Calculated properties

ordered Sn0.25Ge0.75S2 (space group P1) by GGA-PBEsol => harmonic average of the effective mass of holes over crystal directions 0.679 m_0, VRH shear modulus G 13.40 GPa, E_Hill 32.42 GPa, largest normal-mode wavenumber at the simulation cell's Brillouin-zone center 404.6 cm⁻¹, energy relative to the composition-weighted average of SnS2 and GeS2 in their Pna21 forms -1.289 meV per atom, Poisson's ratio (Voigt–Reuss–Hill average) 0.210